According to DD-r²SCAN, an iridium dopant on an aluminum site in alpha-alumina (net spin 2 μB at charge +2 and 1 μB at charge +1) has a (2+/+) CTL above the VBM of 1.93 eV and a (2+/+) CTL below the CBM of 8.22 eV.
At the r²SCAN + Boltzmann transport with a constant mean free path level, Ca3Al2Si2 (space group Immm) (r2SCAN structure, axes a < b < c) (remark: this method missed its lab check; a component's sign depends on the scattering that is assumed; so anisotropic that a polycrystal's value can lie far from the mean) shows a 295 K ordinary Hall coeff. (low field, B along a, − for electrons, + for holes) of 2.16 ×10⁻¹⁰ m³/C, an ordinary Hall coefficient R_0 at 295 K in a weak field parallel to b (negative for electron-like carriers) of 0.310 ×10⁻¹⁰ m³/C, a low-field ordinary R_H (295 K, H ∥ c) of 4.36 ×10⁻¹⁰ m³/C and a directionally averaged low-field Hall coefficient R_0 at T = 295 K of 2.28 ×10⁻¹⁰ m³/C.